DFT results

Within DFT-r2SCAN, ordered Sn0.5Ge0.5 (P6_3mc, No. 186) is found to have a B_0 of 55 GPa.
Within DFT-PBEsol, Al4P2AsSb (P-42m, No. 111) is found to have a B_0 of 73 GPa.
B2 ScCd was studied in DFT-r2SCAN, where its B_0 equals 74 GPa.
rocksalt InN (Fm-3m, No. 225) was studied in DFT (LDA), where its B_0 equals 189 GPa. As measured, it has a bulk modulus of 170 GPa (rocksalt).
Al2NP (P3m1, No. 156) was studied in RPBE, where its B_0 equals 103 GPa.
Within AM05, BaYO3 (Imma) is found to have a B_0 of 98 GPa.
Within MACE-MPA-0 (machine-learned potential), OsFe5Pt2 (Cmmm) is found to have a B_0 of 192 GPa.
Hg2Zn2S3Te (P3m1, No. 156) was studied in Stillinger-Weber (force field), where its B_0 equals 85 GPa.